Calculations on the (110) MgRu₂Sb surface in Fm3̄m, No. 225 with learned potential, on a structure that it relaxed and DFT didn't yield a MLIP adsorption energy of H (MLIP-relaxed structure, no DFT relaxation) of -0.94 eV, a MLIP adsorption energy of N (MLIP-relaxed structure, no DFT relaxation) of -0.98 eV and a ΔE_H* − ΔE_N* (ML potential, geometry relaxed by the same potential and not by DFT) of 0.04 eV.

Calculations on the (001) Ti₂CuCd surface in P4mm, No. 99 with learned potential, on a structure that it relaxed and DFT didn't yield a MLIP adsorption energy of H (MLIP-relaxed structure, no DFT relaxation) of -0.34 eV, an adsorption energy of CH₃ predicted by a machine-learned interatomic potential on its own optimized structure, with no DFT optimization of 0.99 eV and a MLIP adsorption energy of H relative to that of CH₃ (MLIP-relaxed structure, no DFT relaxation) of -1.33 eV.